{"compound": "HgTl2SnI4(010) surface", "space_group": "C2/m", "system": "4.6 Å thin film", "method": "DFT (PBEsol)", "electron affinity [eV]": 3.34}
{"compound": "In5N3P2(11-20) surface", "space_group": "R3m", "system": "7.5 Å thin film", "method": "hybrid DFT (HSE06)", "electron affinity [eV]": 4.45}
{"compound": "Sb4Se3Te3", "system": "neutral vacant Te site (site 1 of 3) in a sheet, 20 atoms/cell", "method": "DFT (r2SCAN)", "remark": "doubtful", "electron affinity [eV]": 4.56}
{"compound": "Pb3CdSSe3", "space_group": "Imm2", "system": "2D form, N = 2 layers", "method": "HLE17", "remark": "doubtful", "electron affinity [eV]": 4.23}
{"compound": "Sn2Ge2S3Se5", "system": "2D form", "method": "rev-vdW-DF2", "remark": "doubtful", "electron affinity [eV]": 5.84}
{"compound": "LuCuO2(11-20) surface", "space_group": "R-3m", "system": "6.8 Å thin film", "method": "hybrid DFT (HSE06)", "electron affinity [eV]": 1.71}
{"compound": "ULa2O6(11-20) surface", "space_group": "P-3m1", "system": "3.9 Å thin film", "method": "DFT (PBEsol)", "electron affinity [eV]": 3.16}
{"compound": "BaMg2Bi2(101) surface", "space_group": "I4/mmm", "system": "13.2 Å thin film", "method": "HISS", "electron affinity [eV]": 3.55}
{"compound": "Cd3Zn2S2Te3(100) surface", "space_group": "Imm2", "system": "8.6 Å thin film", "method": "DFT (PBEsol)", "electron affinity [eV]": 3.99}
{"compound": "SrZnO2", "space_group": "Pna21", "system": "(010) surface, 10.8 Å film", "method": "HISS", "electron affinity [eV]": 1.29}
{"compound": "Sb2OS2(110) surface", "space_group": "Cmc21", "system": "14.8 Å thin film", "method": "hybrid DFT (HSE06)", "electron affinity [eV]": 3.81}
{"compound": "Pb2SeTe(100) surface", "space_group": "I41/amd", "system": "12.6 Å thin film", "method": "HISS+SOC", "electron affinity [eV]": 3.82}
{"compound": "VCdI4", "system": "neutral vacant vanadium site in a sheet, 36 atoms/cell", "method": "HSEsol", "electron affinity [eV]": 5.13}
{"compound": "HfZr2TiS8", "space_group": "Pm", "system": "2D form, N = 2 layers", "method": "HSE06+D3", "electron affinity [eV]": 5.32}
{"compound": "PbZrF6(110) surface", "space_group": "Cmme", "system": "6.2 Å thin film", "method": "DFT (r2SCAN)", "electron affinity [eV]": 2.60}
{"compound": "MoGaO4", "space_group": "I41md", "system": "(110) surface, 6.9 Å film", "method": "DFT (r2SCAN)", "electron affinity [eV]": 5.00}
{"compound": "CsAlTe2(001) surface", "space_group": "C2/c", "system": "11.9 Å thin film", "method": "DFT (PBEsol)", "electron affinity [eV]": 2.81}
{"compound": "BeCu2I4(101) surface", "space_group": "I-42m", "system": "5.3 Å thin film", "method": "DFT (r2SCAN)", "electron affinity [eV]": 2.19}
{"compound": "BaCu2Te2(010) surface", "space_group": "Pnma", "system": "4.4 Å thin film", "method": "HSEsol", "electron affinity [eV]": 2.42}
{"compound": "CaNb2O6(010) surface", "space_group": "C2/m", "system": "3.8 Å thin film", "method": "SG4", "electron affinity [eV]": 3.55}
{"compound": "SrHgO2", "system": "film with its surfaces parallel to the (11-20) planes, roughly 12 Å in thickness, outermost Hg sites occupied by Mg", "method": "hybrid DFT (HSE06)", "electron affinity [eV]": 1.73}
{"compound": "SnGeSSe3", "space_group": "Cm", "system": "2D form, 1 ML", "method": "vdW-DF2", "remark": "doubtful", "electron affinity [eV]": 5.83}
{"compound": "RbScO2(110) surface", "space_group": "I-42d", "system": "10.5 Å thin film", "method": "DFT (r2SCAN)", "electron affinity [eV]": 1.22}
{"compound": "thortveitite-type Er2Si2O7(110) surface", "system": "5.3 Å thin film", "method": "DFT (PBEsol)", "electron affinity [eV]": 5.50}